formula, system, functional, remark, result
amorphous indium-gallium oxide (1:5 In:Ga), "Ga atom (bonded to 3 O and 1 H; to 4 O without the defect; 1.71 Å from the defect) at an O vacancy holding two H (charge +2; as one H on metal and a hydroxyl; the missing O was bonded to 3 Ga; nearest metals Ga at 1.9 Å, Ga at 1.9 Å, Ga at 3.1 Å, Ga at 3.8 Å and Ga at 3.9 Å)", HSE06 on r2SCAN geometries, such values missed their lab check; a learned potential made the glass, nuclear quadrupole coupling constant C_Q of ⁷¹Ga -22.1 MHz
amorphous Ga-Zn oxide (Ga:Zn = 5:1), "Ga atom (bonded to 5 O; 3.96 Å from the defect) at an O vacancy holding two H (charge +2; as one H on metal and a hydroxyl; the missing O was bonded to 2 Ga and 1 Zn; nearest metals Ga at 1.8 Å, Ga at 2.1 Å, Zn at 2.5 Å, Ga at 2.9 Å and Ga at 3.1 Å)", LAK on r2SCAN geometries, "such values missed their lab check; a learned potential made the glass; the sign means little, as η is near 1", nuclear quadrupole coupling constant C_Q of ⁷¹Ga -19.2 MHz
amorphous In-Ga oxide (In:Ga = 1:2), "Ga atom (bonded to 4 O; 3.14 Å from the defect) at an O vacancy (charge 0; the missing O was bonded to 1 In and 2 Ga; nearest metals In at 1.7 Å, Ga at 1.8 Å, Ga at 2.8 Å, Ga at 3.1 Å and In at 3.3 Å)", LAK on r2SCAN geometries, such values missed their lab check; a learned potential made the glass; includes a lasting rearrangement of the glass, nuclear quadrupole coupling constant C_Q of ⁷¹Ga 13.4 MHz
amorphous In-Ga-Zn oxide (In:Ga:Zn = 1:4:1), "Ga atom (bonded to 5 O; 3.87 Å from the defect) at interstitial H (charge -1; as a hydroxyl; nearest metals Ga at 2.4 Å, Zn at 2.5 Å, Ga at 2.8 Å, In at 2.8 Å and Zn at 3.0 Å)", DFT (r2SCAN), "such values missed their lab check; a learned potential made the glass; metals trap two of the electrons, and in HSE06 such forms are almost never as stable as charge +1", nuclear quadrupole coupling constant C_Q of ⁷¹Ga -7.6 MHz; electric field gradient asymmetry parameter 0.57
amorphous Ga-Zn oxide (Ga:Zn = 2:1), "Ga atom (bonded to 5 O; 3.43 Å from the defect) at interstitial H (charge +1; as a hydroxyl; nearest metals Ga at 2.2 Å, Ga at 2.4 Å, Ga at 2.6 Å, Ga at 3.1 Å and Zn at 3.3 Å)", DFT (r2SCAN), such values missed their lab check; a learned potential made the glass, nuclear quadrupole coupling constant C_Q of ⁷¹Ga -8.6 MHz; electric field gradient asymmetry parameter 0.37